First-principles data

According to DFT-PBE, ordered Ga2Te1.5S0.5Se (space group P1) has an electron effective mass of 0.17 m0. According to optB88-vdW, HfZrBr7Cl (space group P1) (remark: doubtful) has an electron effective mass of 4.75 m0. According to LDA+U, VTaIn2O8 (space group Amm2) (remark: doubtful) has an electron effective mass of 1.85 m0. At the r²SCAN+D3(BJ) level, a sheet of In4Se3S (space group Cm) (2 layers) shows an electron effective mass of 0.19 m0. According to RPBE, ordered Na0.5Li0.5Ta0.5Nb0.5O3 (space group R3) has an electron effective mass of 1.22 m0. According to DFT (LDA), a 2D form of copper(I) iodide (space group P3m1) (layer count 3) has an electron effective mass of 0.25 m0. According to DFT (LDA), PbSn3I8 (space group P-3m1) has an electron effective mass of 0.27 m0. According to DFT (LDA), PbCsBrCl2 perovskite (space group P4/mmm) has an electron effective mass of 0.22 m0. According to DFT-PBEsol, CsKSe (space group F-43m) has an electron effective mass of 0.33 m0. At the DFT (LDA) level, PbSbAsO6 (space group P312) shows an electron effective mass of 0.36 m0. At the PBEsol+D3(BJ) level, a 2D form of ordered In0.75Ga0.25Te (space group Pm) (1-layer slab) shows an electron effective mass of 0.16 m0. At the TPSS level, ordered Ga0.6Al0.4P (space group Cm) (remark: doubtful) shows an electron effective mass of 0.35 m0. At the DFT-PBEsol level, AlScIn4N6 (space group Cm) shows an electron effective mass of 0.14 m0. At the PBEsol+D3(BJ) level, Be3MgO4 (space group Cm) shows an electron effective mass of 0.46 m0. At the PBE+D3(BJ) level, Sn4SSe7 (space group Pm) shows an electron effective mass of 0.28 m0. At the DFT-PBE level, 3R-WS2 (space group R3m) shows an electron effective mass of 0.58 m0.